DFT results

Task: estimate the PBEsol result for MnFe2Ni3 (C2/m) (-3% uniaxial strain along [100]).
Answer: lattice constant a 12.41 Å, lattice constant b 2.495 Å, unit cell dimension c 4.270 Å, D_calc 9.010 g/cm3, ⟨dNN⟩ 2.414 Å and distance from nickel to the closest atom in its first coordination shell 2.414 Å

Q: What does PET-OMAD-S (machine-learned potential) give for GeS4Sb2 (I-4m2) (under 3 GPa)?
A: The volume per atom is 21.4 Å3/atom.

Q: What does PBE+U give for NaYNi2F8 (sodium yttrium nickel fluoride) (I422)?
A: The lattice constant a is 5.377 Å and the unit cell dimension c is 10.47 Å.

As measured, OZn (phase not stated) has a band gap of 3.2 eV (near room temperature).
Q: What does LDA give for body-centered tetragonal OZn?
A: The calculated band gap Eg is 0.73 eV.

Q: What does PW91 give for As2Ga3P (Imm2) (-2.25% uniaxial strain parallel to [001])?
A: The volume per atom is 22.8 Å3/atom.

Task: estimate the PBEsol result for intermetallic TaW2Mo2 (C2/m) (+0.8% (001) biaxial strain).
Answer: mean density of states in a window of roughly ±0.2 eV centred on EF 0.438 states/eV per atom, strain energy per atom 2.723 meV/atom and avg. in-plane stress (+ = tension) 3.500 GPa

Task: estimate the r2SCAN result for TeO2 (P42/mnm) (remark: doubtful: it includes the strain energy of another functional's geometry).
Answer: structural energy difference relative to the P41212 form 313.5 meV/atom

Q: What does GFN1-xTB (tight binding) give for Ge3Si (P3m1) (+0.75% (0001) biaxial strain)?
A: The strain energy per atom is 1.233 meV/atom and the avg. in-plane stress (+ = tension) is 1.107 GPa.

Q: What does rVV10 give for WRe3O12 (tungsten rhenium oxide) (Pm) (same cell size and shape as WMo3O12)?
A: The ⟨dNN⟩ is 1.830 Å and the avg. NN distance at the Re site (5 neighbors) is 1.904 Å.

Task: estimate the PBE result for PbHfMoO6 (lead hafnium molybdenum oxide) (F-43m) (same cell size and shape as BaHfMoO6) (remark: without LO-TO splitting).
Answer: top zone-centre optical mode 853 cm^-1

Task: estimate the r2SCAN result for InGa2AlTe4 (indium gallium aluminum telluride) (P3m1) (remark: doubtful: it includes the strain energy of another functional's geometry).
Answer: enthalpy of formation -0.44 eV atom⁻¹

Q: What does GW (G0W0@PBE) give for SSe2Zn3 (P3m1)?
A: The calculated band gap Eg is 1.92 eV.

Q: What does r2SCAN give for GeRu4Si3 (R3) (-0.75% uniaxial strain parallel to [0001])?
A: The volume per atom is 13.3 Å3/atom.

Task: estimate the PBEsol result for PbZrO3 (lead zirconium oxide) (Cmcm) (+2.4% axial strain along [100] at fixed cross-section).
Answer: strain energy per atom 6.304 meV/atom and σ (uniaxial, tension positive) 6.128 GPa

Q: What does LDA give for Ti3NiSi4 (Pm) (+1.5% uniaxial strain along [010])?
A: The longest Ni–X distance (X = first-shell neighbor) is 2.838 Å and the avg. transverse strain εT is -0.797 %.

Task: estimate the PBE+D3(BJ) result for intermetallic AuCu9Ga2 (P3m1) (remark: doubtful).
Answer: mean density of states in a window of roughly ±0.4 eV centred on EF 0.322 states/eV per atom

Q: What does MACE-MPA-0 (machine-learned potential) give for S3SeSn2 (P3m1) (remark: doubtful: it includes the strain energy of another functional's geometry)?
A: The enthalpy of formation is -0.36 eV atom⁻¹.

Task: estimate the r2SCAN result for P2SiZn (I-42d) (same cell size and shape as ZnGeP2).
Answer: elastic stiffness c13 48.00 GPa, elastic stiffness c33 130.8 GPa, elastic stiffness c44 72.04 GPa, isotropic Poisson ratio (VRH) 0.195, speed of sound (longitudinal, polycrystalline) 6.816 km s⁻¹ and speed of sound (shear waves, polycrystal) 4.197 km s⁻¹

Q: What does PBEsol give for GeSi2Sn (P31m) (-2% (0001) biaxial strain)?
A: The volume per atom is 23.1 Å3/atom.

Task: estimate the PBEsol result for C7GeSi6Sn2 (P3m1) (-2% (0001) biaxial strain).
Answer: mean density of states in a window of roughly ±0.4 eV centred on EF 0.162 states/eV per atom, strain energy per atom 3.504 meV/atom and avg. in-plane stress (+ = tension) 2.682 GPa

Q: What does r2SCAN give for Ta2TiC3 (tantalum titanium carbide) (Immm) (-1.5% (010) biaxial strain)?
A: The calculated band gap Eg is 0.00 eV.

Q: What does PBE+D3(BJ) give for VPtSe4 (vanadium platinum selenide) (C2/m) (-1.2% (100) biaxial strain)?
A: The volume per atom is 19.8 Å3/atom.

Q: What does PBE give for intermetallic RhPt2Ni (P3m1) (same cell size and shape as RhCo2Ni)?
A: The Drude plasma frequency for light polarized along c is 5.708 eV, the (ρλ)_avg over directions is 4.846 10⁻¹⁶ Ω m², the ρλ figure of merit for basal-plane transport is 4.281 10⁻¹⁶ Ω m² and the ρλ along the c-axis is 6.585 10⁻¹⁶ Ω m².

Task: estimate the LAK result for Sc2InGa2N5 (scandium indium gallium nitride) (R-3m).
Answer: reciprocal of the direction-averaged inverse hole effective mass 0.747 m_e

Task: estimate the PBEsol result for NaScZr2O6 (Pmm2).
Answer: enthalpy of formation -3.08 eV atom⁻¹

Q: What does r2SCAN give for GeO8Si2Sn (Cmm2) ((001) plane strained biaxially by -3%, remaining dimensions unchanged)?
A: The me* is 0.37 m_e.

Task: estimate the HSE06 result for AlTaO4 (P-4m2).
Answer: calculated lowest direct band-gap energy E_dir 4.627 eV

In experiments on CuInSe2 (I-42d), the band gap is 1.03 eV.
Q: What does PBE0 give for chalcopyrite CuInSe2?
A: The calculated lowest direct band-gap energy E_dir is 1.052 eV.

Task: estimate the MACE-MPA-0 (machine-learned potential) result for AsGa2InP2 (Imm2) (+1.2% uniaxial strain parallel to [100]).
Answer: strain energy per atom 0.954 meV/atom and σ (uniaxial, tension positive) 1.070 GPa

Q: What does SevenNet-l3i5 (machine-learned potential) give for phenacite-type Ge3N4?
A: The elastic stiffness c44 is 62.03 GPa.

Q: What does PBEsol give for TaNbAsP (Cm) (-1.5% uniaxial strain along [010])?
A: The volume per atom is 16.2 Å3/atom.

Task: estimate the PBEsol result for TiNbSi4 (titanium niobium silicide) (F222) (+1% (100) biaxial strain).
Answer: volume per atom 14.3 Å3/atom